Simulation summary

compound	space group	system	method	remark	density of states within about 0.2 eV of the Fermi level [states/eV per atom]
LaScSe2	R-3m	(11-20) surface, 7.9 Å film	HSE06	-	0.491
Ir$_4$Ni$_5$(110) surface	I4/mmm, tetragonal	11.0 Å thin film	PBEsol	-	1.679
Cu$_2$AsSe$_2$S(010) surface	Cmc2$_1$, orthorhombic	3.7 Å thin film	LDA	doubtful	0.502
NbMo$_4$Cr(110) surface	P4/mmm, tetragonal	8.8 Å thin film	r2SCAN+rVV10	-	0.794
Zr$_3$MoAl$_2$N$_2$(11$\bar{2}$0) surface	P3m1, trigonal	4.8 Å thin film	r²SCAN	-	0.537
Mg$_2$NiSi	P6$_3$/mmc, hexagonal	-	MS-PBEl	-	0.339
Zn$_4$Al	-	(10$\bar{1}$1) surface slab, ~10 Å slab cut parallel to {733} of the cubic parent structure, with Li occupying the outermost Zn sites	HSE06	doubtful	0.319
W2B3	Imm2	(100) surface, 4.5 Å film	N12	-	0.418